First-principles data

hybrid DFT (HSE06) predicts that alpha-quartz GeO2 (space group P3121) (-3% uniaxial strain along [0001], other dimensions held) (remark: doubtful) has a hole mass (harmonic mean over directions) of 3.356 m_e.
rVV10 gives 1T-NbS2 (space group P-3m1) a density of states within about 0.2 eV of the Fermi level of 0.651 states/eV per atom, a mean Fermi velocity of 4.137 10⁵ m/s, a shear modulus (Hill average) of 30.10 GPa, a Young's modulus (Hill average) of 74.47 GPa, an energy relative to the P63/mmc structure of 18.80 meV/atom and a Poisson's ratio (Hill average) of 0.237.